When HfScV2Al4Sb4 (No. 21) (1 + 1 superlattice) is calculated with DFT (PBEsol), the DOS near E_F (about ±0.4 eV) is 0.526 states/eV per atom.
When Ni2SeS (No. 160) (2 + 2 superlattice) is calculated with DFT (PBEsol), the formation energy per atom is -0.40 eV atom⁻¹.
When WMoSe2S2 (No. 187) (4 + 4 superlattice) is calculated with GFN1-xTB (tight binding), the volume is 18.3 Å³/atom.
When CdZnSeS (P-4m2) (2 + 2 superlattice) is calculated with DFT (PBEsol), the orientationally averaged effective hole mass (harmonic average) is 0.254 m₀.
We ran DFT (PBEsol) on RhNiCu (No. 156) and found that its magnetic moment per atom is 0.35 μB/atom.
When a sheet of BiSbSTe2 (two layers, turned 180°, Te over Sb) is calculated with PBE+D3 (remark: doubtful), the CBM depth below vacuum is 4.36 eV.
We ran HSE06 hybrid DFT on a sheet of Bi2Te2Se (two layers, parallel, Te over Se) and found that its computed minimum direct energy gap is 0.870 eV.
When TaNbC2 (Pmm2) is calculated with DFT (PBE) (remark: doubtful: it includes the strain energy of another functional's geometry), the formation energy per atom is -0.23 eV atom⁻¹.